First-principles data

LDA gives Al1 Rh4 Sb1 Zr2 (#166) an average DOS within approximately ±0.2 eV of the Fermi level of 0.422 states/eV per atom.
vdW-DF-cx gives PdNiGe2 (P21/m) (+3% biaxial strain in the (010) plane) an average DOS within approximately ±0.2 eV of the Fermi level of 0.354 states/eV per atom.
PBEsol predicts that Co3 Mn1 (#221) (remark: doubtful) has an average DOS within approximately ±0.2 eV of the Fermi level of 1.403 states/eV per atom and a spin polarization P close to the Fermi level of 33.28 %.
PBE predicts that Co4 Ni1 Rh2 (#44) (-0.8% (100) biaxial strain) has an average DOS within approximately ±0.2 eV of the Fermi level of 1.322 states/eV per atom, a spin polarization P close to the Fermi level of -32.40 %, a largest on-site spin moment of 1.816 Bohr magnetons, a strain-induced change in total energy of 2.001 meV atom⁻¹ and a mean in-plane stress σ∥ (positive = tensile) of -3.332 GPa.
PBE predicts that Fe5Mn3 (Im-3m) has an average DOS within approximately ±0.2 eV of the Fermi level of 1.165 states/eV per atom, a spin polarization P close to the Fermi level of 50.69 % and a largest on-site spin moment of 2.137 Bohr magnetons.
WC predicts that TiAl3-type TaPd3 has an average DOS within approximately ±0.2 eV of the Fermi level of 0.356 states/eV per atom and a mean magnitude of the group velocity on the Fermi surface of 5.340 10⁵ m/s.
LDA predicts that Ga3AlN3P (P3m1) (+2.25% shear strain between [0001] and [1-100]) has an average DOS within approximately ±0.2 eV of the Fermi level of 0.057 states/eV per atom, a strain-induced change in total energy of 1.341 meV atom⁻¹ and a shear stress of 1.470 GPa.
PBEsol predicts that Co1 Ni2 Pt1 (#47) has an average DOS within approximately ±0.2 eV of the Fermi level of 1.226 states/eV per atom, a mean magnitude of the group velocity on the Fermi surface of 2.597 10⁵ m/s, a spin polarization P close to the Fermi level of -65.94 %, a largest on-site spin moment of 1.794 Bohr magnetons, an intraband plasma frequency ωp (isotropic average) of 5.862 eV and a ρ0λ averaged over transport directions of 6.492 10⁻¹⁶ Ω m².
PBE gives Ge1 Nb1 Sc1 Si1 (#26) an average DOS within approximately ±0.2 eV of the Fermi level of 0.255 states/eV per atom.
PBEsol predicts that Nb1 W7 (#115) (uniaxially strained by +0.8% along [100]) (remark: doubtful) has an average DOS within approximately ±0.2 eV of the Fermi level of 0.445 states/eV per atom.
PBE predicts that calcite-type vanadium(III) borate (#167) (FM) has an average DOS within approximately ±0.2 eV of the Fermi level of 0.430 states/eV per atom, a spin polarization P close to the Fermi level of 100 % and a largest on-site spin moment of 1.866 Bohr magnetons.
BLYP predicts that Co6 Ti1 W1 (#123) has an average DOS within approximately ±0.2 eV of the Fermi level of 0.884 states/eV per atom.
WC gives Ti2CS MAX phase (4 GPa) an average DOS within approximately ±0.2 eV of the Fermi level of 0.257 states/eV per atom.
PBE predicts that CuGeSe2 (P4mm) has an average DOS within approximately ±0.2 eV of the Fermi level of 0.339 states/eV per atom and a mean magnitude of the group velocity on the Fermi surface of 6.275 10⁵ m/s.
WC predicts that ordered HgTe0.5S0.5 (#123) (1 GPa) has an average DOS within approximately ±0.2 eV of the Fermi level of 0.419 states/eV per atom and a mean magnitude of the group velocity on the Fermi surface of 6.685 10⁵ m/s.
r2SCAN gives C2 Nb3 W1 (#8) an average DOS within approximately ±0.2 eV of the Fermi level of 0.394 states/eV per atom.